First-principles data

## N substituting for O, with F added, near the a-HfO2/a-In2O3 interface, 0.6 Å into the amorphous In2O3 from interface 1
r²SCAN results
remark: one site in one model; shallow levels aren't counted; the defect moves or rebonds away from this site; a more oxidized form may be more stable; its depth differs with its charge
most stable charge state over the full EF range of the a-In2O3 bandgap: 4 e